Simulation summary

## amorphous SiO2 with 2.1 OSiMe3 and 2.1 OH per nm², surface Si atom (bonded to O and 2 C, and to O of the adsorbate; 1.6 Å below the adsorbate-free surface's top heavy atom) beside reacted RuO4 (turned into CH3O4Ru (with CH3 from the slab, on Si)), surface coverage 0.69 nm⁻²
r2SCAN ΔSCF on r2SCAN+rVV10 geometries results
remark: its lab check passed, but had no case like this; one small patch, and a learned potential made the glass; the surface is metastable, as it has a lower form; other products may be lower
BE(Si 2p3/2) relative to E_vac of the surface prior to adsorption (single-line experimental calibration): 106.35 eV
Si 2p3/2 chemical shift referenced to the substrate's own Si 2p3/2 line: -2.03 eV
initial-state part of BE(Si 2p3/2) − BE(substrate Si 2p3/2): -1.68 eV
ΔBE_final(Si 2p3/2) vs. substrate peak: -0.35 eV